gaseous RuF5⁻, quintet, anion of: ruthenium pentafluoride; ωB97M-V//ωB97X-D3(BJ) (remark: the singlet is spin-contaminated, so the true gap may differ much; a ground state's spin is unsure); singlet–quintet electronic energy gap, E(singlet) − E(quintet): 0.38 eV
gaseous OsF4, name: osmium tetrafluoride; ωB97M-V//ωB97X-D3(BJ) (remark: the singlet is spin-contaminated, so the true gap may differ much; a ground state's spin is unsure); singlet–quintet electronic energy gap, E(singlet) − E(quintet): 0.42 eV
gaseous RuF4, name: ruthenium tetrafluoride; B2GP-PLYP-D3(BJ)//ωB97X-D3(BJ); singlet–quintet electronic energy gap, E(singlet) − E(quintet): 0.68 eV; spin-state splitting E$_{triplet}$ − E$_{quintet}$ (no ZPE): 0.61 eV
gaseous RuF3(NH2), name: amidotrifluororuthenium; PBE0-D3(BJ)//ωB97X-D3(BJ) (remark: a ground state's spin is unsure); singlet–quintet electronic energy gap, E(singlet) − E(quintet): 0.29 eV; spin-state splitting E$_{triplet}$ − E$_{quintet}$ (no ZPE): 0.23 eV
gaseous MoEt⁻, quintet, anion of: ethylmolybdenum; ωB97M-V//ωB97X-D3(BJ) (remark: the singlet is spin-contaminated, so the true gap may differ much); singlet–quintet electronic energy gap, E(singlet) − E(quintet): 0.79 eV
gaseous TaI, name: tantalum monoiodide; ωB97M-V//ωB97X-D3(BJ) (remark: the singlet is spin-contaminated, so the true gap may differ much; a ground state's spin is unsure); singlet–quintet electronic energy gap, E(singlet) − E(quintet): 0.19 eV